DFT results

clean tungsten (110) surface, reaction Hf(NMe2)4 → Hf(NMe2)3* + NMe2* (Hf(NMe2)4 = tetrakis(dimethylamido)hafnium) at a full inhibitor layer of (dimethylamino)trimethylsilane (bound by SiMe3(NMe2) → SiC5H14N* + ½ H2; 2.0 per nm²), supercell area of 1.48 nm² by r2SCAN+rVV10 (remark: an unconfirmed saddle; other bonds change too; the inhibitors move aside, over an unknown barrier) => q_B(reacting W, TS) from Bader charge analysis 0.34 e, q_B(reacting Hf, TS) from Bader charge analysis 2.34 e, q_B(reacting N, TS) from Bader charge analysis -1.16 e